trigonal Ge₃S₄Se₂ [P3m1, No. 156] / rVV10 / K0 40 GPa
rhombohedral AlAs₇In₆ [R3m, No. 160] / PET-OMat-S (machine-learned potential) / K0 50 GPa
hexagonal AlAuTi [P6̄m2, No. 187] / DFT-PBEsol / K0 142 GPa
cubic Al₈NiPt₃ [Pm3̄m, No. 221] / SevenNet-0 (machine-learned potential) / K0 110 GPa